Computed values

SrIrO₄ (No. 60); r²SCAN; V/N 15 A^3/atom
Ag3Al7O12 (P-31m); r²SCAN; V/N 10 A^3/atom
CaFeRuO₄ (No. 186); r²SCAN+U; V/N 12 A^3/atom
Hg₂Ni₂O₇ (No. 227); r²SCAN; V/N 11 A^3/atom
TiMn₂Rh (No. 63); r²SCAN; V/N 15 A^3/atom
VRhGa2 (Fm-3m); r²SCAN; V/N 14 A^3/atom
CaCuNiTe₃ (No. 143); r²SCAN; V/N 26 A^3/atom
YAgTa₂Te₆ (No. 8); r²SCAN+rVV10; V/N 29 A^3/atom